Computed values

ωB97M-V/C-PCM//B3LYP-D4 run on aqueous cleavage of the Si-O bond of SiH(CH₃)₂-OSiH₃ (a cluster model of a silylated oxide or low-k film) by water (helped by H₃PO₄), 3 further explicit waters, etchant at 1 mol/L, associative path (remark: this method missed its lab check; the change with temperature is unreliable) finished: log10 of the per-bond transition state theory rate in s⁻¹ at 80 °C in 1 M etchant = -4.5, log10 of the per-bond transition state theory rate in s⁻¹ at 160 °C in 1 M etchant = -3.1
optB88-vdW//rev-vdW-DF2 run on reaction Ru(cymene)(chd)(g) + O2(g) → Ru(s) + cyclo[C(C(CH2)(CH3))CHCHC(CH3)CHCH](g) + C6H6(g) + 2 H2O(g), chd: 1,3-cyclohexadiene, cymene: p-cymene (remark: this method missed its lab check, putting depositions too far uphill) finished: electronic reaction energy ΔEr = -4.47 eV, reaction free energy at 200 °C with each gas at 1 bar = -6.20 eV, reaction free energy at 300 °C with each gas at 1 bar = -6.54 eV, reaction free energy at 400 °C with each gas at 1 bar = -6.88 eV